Computed values

* diamond cubic Si in Fd-3m, substitutional Sb atom adjacent to a single vacancy, in its lowest form at each charge: HSE06 (remark: the spin is unsure; it may have changed its form) ΔE<sub>f</sub> at -2% biaxial strain in the (001) plane, lowest-energy defect orientation, q = +1, E<sub>F</sub> = E<sub>VBM</sub> -528 meV